| crystal | space group | theory | direct absorption onset at α = 1 μm⁻¹ [eV] | calculated blueshift of the absorption onset from the bandgap [eV] | direct absorption onset at α = 10 μm⁻¹ [eV] | α$_{dir}$(589 nm) [per μm] | ideal solar cell efficiency η (thickness L = 0.5 μm, direct absorption) [%] |
|---|---|---|---|---|---|---|---|
| monoclinic WSr$_{2}$O$_{5}$ | #15 | r²SCAN shifted to the HSE06 gap | 4.54 | 0.68 | 4.87 | 0.00 | 0.0 |
| NaSr3NbO6 | R-3c | r²SCAN shifted to the HSE06 gap | 5.10 | 0.15 | 5.25 | 0.00 | 0.0 |
| monoclinic ordered CaSe$_{0.2}$S$_{0.8}$ | #12 | r²SCAN shifted to the HSE06 gap | 4.10 | 0.87 | 4.24 | 0.00 | 0.1 |
| Ruddlesden–Popper Sn$_{2}$Ba$_{3}$O$_{7}$ | - | r²SCAN shifted to the HSE06 gap | 3.91 | 0.37 | 5.82 | 0.00 | 0.1 |